DFT results

HSE06 hybrid DFT predicts that the beryllium–beryllium complex (Be$_{\mathrm{B}}$–Be$_{\mathrm{B}}$) in boron nitride (space group F$\bar{4}$3m, no. 216) (minimum-energy configuration at every charge state) (remark: the pair may not be bound; not checked against measurements) has a (-1/-2) charge transition level above the VBM at -1.5% hydrostatic volume change of 1.356 eV, a (-1/-2) charge transition level above the VBM at +1.5% hydrostatic volume change of 1.327 eV, a charge transition level ε(-1/-2) relative to the VBM at -2% biaxial strain in the (001) plane, most favorable defect orientation of 1.393 eV, a charge transition level ε(-1/-2) relative to the VBM at +2% biaxial strain in the (001) plane, most favorable defect orientation of 1.193 eV, a defect level E(-1/-2) − E$_v$ in the most stable orientation, uniaxially stressed along [110] to -1% strain of 1.378 eV and a defect level E(-1/-2) − E$_v$ in the most stable orientation, uniaxially stressed along [110] to +1% strain of 1.301 eV.